tetragonal BeCdS$_{2}$ (#122) | DFT-r2SCAN | ε$_{∞}$ 5.37 | ε$_{ionic}$ 3.54 | real part of the refractive index 2.32 | birefringence 0.086 | R (below E$_{g}$) 0.158 | electronic dipole polarizability 10.8 Å³ per formula unit
Ge2O3 (R-3) | DFT-HSE06 | ε$_{∞}$ 3.92 | real part of the refractive index 1.98 | birefringence 0.090 | R (below E$_{g}$) 0.108 | electronic dipole polarizability 7.78 Å³ per formula unit
monoclinic Mo$_{2}$MgBa$_{3}$O$_{9}$ (#5) | DFT-HSE06 | ε$_{∞}$ 5.19 | real part of the refractive index 2.28 | birefringence 0.055 | R (below E$_{g}$) 0.152 | electronic dipole polarizability 28.1 Å³ per formula unit
Sr2Mn2O4Se (Pnma) | DFT-HSE06 | ε$_{∞}$ 4.39 | real part of the refractive index 2.09 | birefringence 0.211 | R (below E$_{g}$) 0.125 | electronic dipole polarizability 19.4 Å³ per formula unit
trigonal V$_{5}$S$_{6}$ (#163) | DFT-HSE06 | ε$_{∞}$ 15.5 | real part of the refractive index 3.94 | birefringence 2.071 | R (below E$_{g}$) 0.354 | electronic dipole polarizability 35.6 Å³ per formula unit
Sc3TaO7 (Cmcm) | DFT-r2SCAN (remark: has imaginary modes) | ε$_{∞}$ 4.85 | real part of the refractive index 2.20 | birefringence 0.078 | R (below E$_{g}$) 0.141 | electronic dipole polarizability 16.9 Å³ per formula unit | highest infrared-active longitudinal optical mode frequency 802 cm-1
InMoO4 (P21/c) | DFT-HSE06 | ε$_{∞}$ 5.67 | real part of the refractive index 2.38 | birefringence 0.083 | R (below E$_{g}$) 0.167 | electronic dipole polarizability 10.5 Å³ per formula unit
Sr3MoO6 (R-3) | DFT-r2SCAN | ε$_{∞}$ 3.85 | ε$_{ionic}$ 10.9 | real part of the refractive index 1.96 | birefringence 0.048 | R (below E$_{g}$) 0.106 | electronic dipole polarizability 18.5 Å³ per formula unit
Zn2TiO4 (P4322) | DFT-HSE06 | ε$_{∞}$ 4.36 | real part of the refractive index 2.09 | birefringence 0.007 | R (below E$_{g}$) 0.124 | electronic dipole polarizability 9.51 Å³ per formula unit; vs experiment: Zn2TiO4 (Fd-3m): refractive index 2.17 (at 589 nm)
Bi2TeSe2 (Immm) | DFT-HSE06 | ε$_{∞}$ 21.7 | real part of the refractive index 4.66 | birefringence 0.969 | R (below E$_{g}$) 0.418 | electronic dipole polarizability 34.8 Å³ per formula unit
cubic Al$_{4}$Sb$_{3}$As (#215) | DFT-HSE06 | ε$_{∞}$ 9.63 | real part of the refractive index 3.10 | birefringence 0.000 | R (below E$_{g}$) 0.263 | electronic dipole polarizability 38.9 Å³ per formula unit
tetragonal Sn$_{2}$PtRuTa$_{2}$ (#122) | DFT-HSE06 | ε$_{∞}$ 17.1 | real part of the refractive index 4.13 | birefringence 0.004 | R (below E$_{g}$) 0.372 | electronic dipole polarizability 24.0 Å³ per formula unit
tetragonal K$_{2}$LiN$_{3}$H$_{6}$ (#84) | DFT-r2SCAN | ε$_{∞}$ 2.53 | ε$_{ionic}$ 8.33 | real part of the refractive index 1.59 | birefringence 0.026 | R (below E$_{g}$) 0.052 | electronic dipole polarizability 11.0 Å³ per formula unit
tetragonal InMn$_{2}$AgTe$_{4}$ (#121) | r2SCAN+rVV10 and PBEsol+U | ε$_{∞}$ 8.63 | ε$_{ionic}$ 2.26 | real part of the refractive index 2.94 | birefringence 0.018 | R (below E$_{g}$) 0.242 | electronic dipole polarizability 43.9 Å³ per formula unit
monoclinic MnSb$_{2}$S$_{4}$ | r2SCAN+rVV10 and PBEsol+U | ε$_{∞}$ 10.4 | real part of the refractive index 3.22 | birefringence 0.590 | R (below E$_{g}$) 0.277 | electronic dipole polarizability 29.7 Å³ per formula unit | highest infrared-active longitudinal optical mode frequency 335 cm-1
YMg2Cr3S8 (R-3m) | r2SCAN and HSE06 | ε$_{∞}$ 6.11 | ε$_{ionic}$ 4.27 | real part of the refractive index 2.47 | birefringence 0.139 | R (below E$_{g}$) 0.180 | electronic dipole polarizability 42.6 Å³ per formula unit
monoclinic WO$_{3}$ (#14) | DFT-r2SCAN | ε$_{∞}$ 5.22 | ε$_{ionic}$ 68.3 | real part of the refractive index 2.28 | birefringence 0.276 | R (below E$_{g}$) 0.153 | electronic dipole polarizability 7.64 Å³ per formula unit; vs experiment: WO3 (amorphous): refractive index 2.5 (film, at 500 nm, effective index, CVD at 200 C on Si(111), as-deposited, possibly off-stoichiometric, ellipsometry); WO3 (phase not stated): electronic permittivity 5 (298 K, evaporated film)
BaTa6O16 (Amm2) | DFT-HSE06 | ε$_{∞}$ 4.65 | real part of the refractive index 2.16 | birefringence 0.246 | R (below E$_{g}$) 0.134 | electronic dipole polarizability 39.6 Å³ per formula unit
triclinic AgSb$_{2}$F$_{12}$ (#2) | DFT-HSE06 | ε$_{∞}$ 2.29 | real part of the refractive index 1.51 | birefringence 0.091 | R (below E$_{g}$) 0.042 | electronic dipole polarizability 14.7 Å³ per formula unit
triclinic FeP$_{2}$TeO$_{8}$ (#2) | r2SCAN+U and HSE06 | ε$_{∞}$ 2.97 | ε$_{ionic}$ 5.64 | real part of the refractive index 1.72 | birefringence 0.130 | R (below E$_{g}$) 0.071 | electronic dipole polarizability 16.0 Å³ per formula unit
Nb3TeI7 (P3m1) | DFT-HSE06 | ε$_{∞}$ 7.64 | real part of the refractive index 2.76 | birefringence 0.371 | R (below E$_{g}$) 0.220 | electronic dipole polarizability 58.2 Å³ per formula unit
beta-Al$_{2}$Te$_{3}$ (#14) | r2SCAN and r2SCAN+rVV10 | ε$_{∞}$ 6.30 | ε$_{ionic}$ 1.69 | real part of the refractive index 2.51 | birefringence 0.284 | R (below E$_{g}$) 0.185 | electronic dipole polarizability 25.3 Å³ per formula unit
triclinic LiH$_{4}$IO$_{6}$·H$_{2}$O (#2) | r2SCAN and r2SCAN+rVV10 | ε$_{∞}$ 2.75 | ε$_{ionic}$ 3.47 | real part of the refractive index 1.66 | birefringence 0.086 | R (below E$_{g}$) 0.061 | electronic dipole polarizability 11.5 Å³ per formula unit
tetragonal CuLaOTe (#129) | DFT-HSE06 | ε$_{∞}$ 7.23 | real part of the refractive index 2.69 | birefringence 0.188 | R (below E$_{g}$) 0.210 | electronic dipole polarizability 13.2 Å³ per formula unit